DFT results

amorphous In-Ga-Zn oxide (In:Ga:Zn = 2:1:1), Zn atom (bonded to 6 O; 3.72 Å from the defect) at an O vacancy with one H 2.2 Å away (charge -1; as H on metal; the missing O was bonded to 1 In and 2 Ga; the metals nearest to the vacant site are Ga at 1.0 Å, Ga at 1.8 Å, In at 2.7 Å, In at 3.0 Å and Zn at 3.4 Å) | r²SCAN (remark: not checked against measurements; a learned potential made the glass; metals trap two of the electrons, and in HSE06 such forms are almost never as stable as charge +1; without the cell's charged background, about 0.2 eV higher per unit of positive charge; with the core hole its sign may differ) | Zn 1s BE shift (initial state only) vs. mean Zn BE of the defect-free film -0.23 eV | initial-state ΔBE(Zn 1s) vs. the same atom without the defect 0.15 eV
reaction Mo(C₆H₆)₂(gas) + 4 SiH₂I₂(gas) ⟶ MoSi₂(solid) + 2 C₆H₆(gas) + 2 SiI₄(gas) + 4 H₂(gas) | optB88-vdW//rev-vdW-DF2 (remark: this method missed its lab check, putting depositions too far uphill) | reaction energy (electronic) -2.96 eV | reaction Gibbs energy at 200 °C with all gaseous species at partial pressures of 1 bar -4.39 eV | reaction Gibbs energy at 300 °C with all gaseous species at partial pressures of 1 bar -4.67 eV | reaction Gibbs energy at 400 °C with all gaseous species at partial pressures of 1 bar -4.95 eV
ordered Hf₀.₅Zr₀.₅O₂ [Pc, No. 7], substitutional Fe impurity at the Hf site, polar orthorhombic phase, Hf and Zr in alternate (001) planes, charge +1, spin 5/2, about C1 symmetry, nucleus: Hf with 7 O at 2.02 to 2.29 Å, 4.07 Å from the atom with the most spin | r2SCAN on HSE06 geometries (remark: a lower, rearranged state exists) | net spin within the atom's Voronoi cell -0.011 electrons
cubic BAs [F-43m], Ni on B's site, net spin 3 μB at charge 0 and 2 μB at charge -1 | r²SCAN (remark: the carrier changes its orbital on the way; from an extrapolated curve; such barriers missed their lab check, and real ones can be far lower) | electron capture barrier Eb (classical, CCD, initial charge state q = 0) 0.80 eV | classical barrier to hole trapping by the defect in charge state -1, from configuration-coordinate curves 0.28 eV
amorphous multicomponent oxide with In, Ga and Zn cations in a mole ratio of 10:1:1, O atom (neighbours Ga at 1.85 Å (which has 4 O), Zn at 2.07 Å (5 O), In at 2.12 Å (4 O); 3.01 Å from the defect) at an O vacancy (charge 0; the missing O was bonded to 3 In and 1 Ga; nearest metals Ga at 1.7 Å, In at 1.9 Å, In at 2.4 Å, In at 2.9 Å and In at 3.5 Å) | LAK on r2SCAN geometries (remark: such values missed their lab check; a learned potential made the glass) | NQCC C_Q for ¹⁷O -3.73 MHz | quadrupole asymmetry parameter η 0.85
amorphous Al2O3 on amorphous SiO2, O vacancy with added 2 H (charge +2; 0.4 Å into the amorphous Al2O3 from the interface; nearest its centre are H at 0.7 Å, H at 1.4 Å and O at 1.8 Å) in a stack | PBEsol on HSE06 geometries (remark: atoms' shifts narrowly missed their lab check; one small model of the interface; includes a wider rearrangement of the stack) | initial-state shift in the 1s binding energy of one oxygen atom caused by the defect centered 1.8 Å away 2.29 eV | initial-state shift in the 2p binding energy of one silicon atom caused by the defect centered 2.1 Å away 1.19 eV | initial-state shift in the 2p binding energy of one silicon atom caused by the defect centered 2.5 Å away 1.43 eV | initial-state ΔBE(O 1s) due to the defect (single atom, lower ΔBE of 2 site types 2.6 Å from defect center) 1.23 eV | defect-induced chemical shift of the oxygen 1s binding energy (initial state, one atom, higher-valued of 2 environments at 2.6 Å from the defect centre) 1.38 eV | initial-state shift in the 1s binding energy of one oxygen atom caused by the defect centered 2.7 Å away 1.02 eV
initially bare Ag(100), after adsorbing 9.0 O per nm², reaction O(g) → O(surface), 1.33 nm² cell | rev-vdW-DF2//r2SCAN+rVV10 (remark: r2SCAN+rVV10 missed its lab check; a rebuilt layer, which a real surface needn't reach) | mean ΔE_rxn from zero up to this coverage -3.67 eV
one Cl atom on free-standing 1H-MoS₂ monolayer doped with one O on an upper-face S site, at the transition state for passing through | r2SCAN+rVV10 (remark: bonds of the sheet break open; new bonds form within the sheet) | signed height above the sheet's mid-plane -0.17 angstrom | Cl Bader charge -0.51 e | μ_Cl (PAW sphere) 0.01 μB | minimum guest-to-sheet chlorine–molybdenum distance r_min 2.25 angstrom | maximum atomic displacement Δr_max within the membrane 1.46 angstrom | sheet deformation energy 8.03 eV
alpha-quartz SiO2 [P3221], Ga on Si's site next to Ga on Si's site, in its lowest form at each charge | HSE06 (remark: the pair may not be bound; not checked against measurements) | relaxation volume at charge -2, Fermi level at the top of the valence band 16.6 Å3 | relaxation volume in charge state -2 with the Fermi level at the conduction band minimum -17.1 Å3 | formation energy shift per percent of tensile biaxial (001) strain, q = -2, at EF = EV -77 meV/% | minimum ∂E_form/∂ε over orientations, uniaxial tension along [100] with lateral relaxation, charge state -2, Fermi level at Ev -51 meV/% | formation energy change per unit tensile strain under [100] uniaxial stress, highest value over orientations, q = -2, EF at the valence band maximum -28 meV/%
non-polar orthorhombic (Pbcn) HfO2 with N on 3.12% of the anion sites and H on 3.12% of the anion sites, stress-free, Hf32O60N2H2 cell | LDA (remark: not checked against measurements) | relative energy with respect to the ferroelectric Pca2_1 phase 152.2 meV per formula unit
hydrogen interstitial defect in a-In-Sn-O, In/Sn = 9/1, mean over samples, Fermi level at the conduction band minimum, against ½H2 | HSE06 (relaxed in HSE06) (remark: a learned potential made the glass; the activation energy is too high, to judge by measurements on In-Ga-Zn oxides) | formation plus migration energy for long-range diffusion, from the lowest-energy site, charge state +1 -0.32 eV
Ir(111), with a quarter layer of O in fcc hollows (2×2), C atom (bonded to N and 3 C) of intact adsorbed tBuNH2, coverage 0.98 per nm² | PBEsol ΔSCF on r2SCAN+rVV10 geometries (remark: its lab check passed, but had no case like this) | C 1s binding energy (referenced to the Fermi level, calibrated to one measured line) 285.91 eV
tetragonal BaTiO3 [P4mm], Li on Ba's site | DD-RSH-CAM (remark: the perfect host is probably unstable at 0 K; this method missed its lab check) | highest stable charge q 1 e | minimum stable charge q_min -1 e
anatase TiO2 with 1 La for Ti and 1 Sb for Ti in 16 formula units, lowest arrangement found, stress-free, space group Pm, the ideal anatase cell's axes a ≤ b | LDA (remark: not checked against measurements; functionals give different space groups; the cell is polar, so this may be a frozen ferroelectric's response; includes local shifts around the defects) | point-charge polarization with formal ionic charges 7.5 μC cm⁻²
freestanding (110)-oriented tetragonal HfO₂ (P42/nmc) thin film with a thickness of 6 cation layers, indexed on a 3.6 × 3.6 × 5.2 Å cell, with 1 × (O replaced by NH) on each face per 26 Å² cell | PBEsol on r2SCAN+rVV10 geometries (remark: not checked against measurements; the film left that phase as it relaxed, and what it became depends on the search; the bare film was held to its symmetry) | formation energy per NH replacing one O of the pristine slab, using NH₃ and producing H₂O (negative if favorable) -0.172 eV
theta-Al2O3 [C2/m], Si on Al's site next to Si on Al's site, in its lowest form at each charge | r²SCAN (remark: not checked against measurements) | lowest principal value of the elastic dipole tensor for q = -2, EF = E_VBM (positive = expansive) 11.6 eV | intermediate principal value of the elastic dipole tensor (positive = expansive) for charge state -2, Fermi level at the VBM 11.8 eV | maximum eigenvalue of the elastic dipole tensor Pij for q = -2 and EF = E_VBM (positive = expansive) 37.7 eV
Si(100)-(2×1):F with one F per dimer atom, etch step F(g) → F (on the site's neighbour Si), with the surface's Si-Si parted (the first reaction of F• near the Si-Si back bond of (*Ge)(*Si)(*SiF)SiF; Ge in place of one of the site's Si neighbours), 1.18 nm² cell | r2SCAN+rVV10 (remark: this method missed its lab check on barriers; another bond may react more easily; no saddle was found; semilocal DFT tends to lower or remove radicals' barriers) | E_act (measured from the beginning of the reaction pathway) 0.00 eV
interstitially incorporated C close to where the SiO₂ film meets the 4H-SiC(11̄00) substrate, 0.9 Å into the 4H-SiC from interface 1, bonded to 3 C at charge +2, bonded to 3 C + 1 Si at charge -2 | HSE06 (remark: one site in one model; the defect moves or rebonds away from this site) | total spin moment in charge state -1 1 μB | shortest bond length of the C atom, to C, charge state -1 1.482 angstrom | q_IAO(C), charge state -1 -0.05 e | maximum Hirshfeld spin moment on a single atom (C), charge state -1 0.31 μB
free-standing (010) nanosheet of β-Ga₂O₃ (C2/m) containing 12 layers of cations, indexed on a 12.2 × 3.0 × 5.8 Å cell, bare | r2SCAN+rVV10 (remark: this method missed its lab check) | percentage change from bulk in the separation of cation layers 1 and 2 (labelled from the surface inwards, mean of upper and lower faces) 14.4 % | percentage change from bulk in the separation of cation layers 2 and 3 (labelled from the surface inwards, mean of upper and lower faces) -3.1 % | percentage change from bulk in the separation of cation layers 3 and 4 (labelled from the surface inwards, mean of upper and lower faces) 1.9 % | percentage change from bulk in the separation of cation layers 4 and 5 (labelled from the surface inwards, mean of upper and lower faces) -1.1 % | percentage change from bulk in the separation of cation layers 5 and 6 (labelled from the surface inwards, mean of upper and lower faces) 0.6 % | percentage change from bulk in the separation of cation layers 6 and 7 (labelled from the surface inwards, mean of upper and lower faces) -0.7 %
monoclinic ZrO₂, defect pair of a substitutional La impurity at the Zr site and a substitutional Hf impurity at the Zr site, charge 0, spin 1/2, about C1 symmetry, nucleus: La with 7 O at 2.25 to 2.45 Å, part of the defect, 2.38 Å from the atom with the most spin | DD-PBE0 on HSE06 geometries (remark: a lower, rearranged state exists; the isotropic part lacks core polarization) | isotropic hyperfine constant a_iso of ¹³⁹La 114 MHz | anisotropic ¹³⁹La hyperfine coupling constant b (A∥ = a + 2b) 36.9 MHz
amorphous In-Ga mixed oxide with a molar In-to-Ga ratio of 1:5, Ga atom (bonded to 4 O; to 5 O without the defect; 2.13 Å from the defect) at an O vacancy (charge 0; the missing O was bonded to 3 Ga; nearest metals Ga at 1.5 Å, Ga at 2.0 Å, Ga at 2.1 Å, In at 3.5 Å and Ga at 3.7 Å) | LAK on r2SCAN geometries (remark: such values missed their lab check; a learned potential made the glass; the sign means little, as η is near 1) | ⁷¹Ga NMR quadrupolar coupling parameter C_Q -20.0 MHz
Ru₂Al₃ [I4/mmm, No. 139], Be diffusing by the vacancy mechanism, on Ru's site, paired with a vacancy of Ru, rich limits set by the pure elements or spontaneous vacancies, ignoring other compounds | optB86b-vdW on r2SCAN geometries (remark: the same calculation in r2SCAN missed its lab check; diffusion in real samples may be far faster) | Q with thermal equilibrium vacancies (Ru-rich limit) 4.93 eV | Q with thermal equilibrium vacancies (Al-rich limit) 3.26 eV
Rh(hfac)(CO)₂* → Rh(hfac)(CO)* + CO* on Rh(211) + 11.2 B/nm², 1.78 nm² cell, hfac: hexafluoroacetylacetonate | r2SCAN+rVV10//rev-vdW-DF2 (remark: the same calculation in rev-vdW-DF2 missed its lab check on clean surfaces' barriers; the slab's lower magnetic state isn't used; it binds differently on the clean surface) | ΔΔE_TS (covered − clean, each vs. gas phase) 0.84 eV
Ru diffusion along the Σ3 (111)[1-10] symmetric tilt grain boundary in fcc Cu | RPBE (remark: the same calculation in r2SCAN missed its lab check) | Q along [11̄0] (formation + migration) 2.14 eV | Q along [112̄] (formation + migration) 2.14 eV | minimum activation energy over directions, referenced to bulk diffusion -0.06 eV | ΔQ + E_seg for the direction of lowest activation energy, with ΔQ = Qgb − Q_bulk -0.05 eV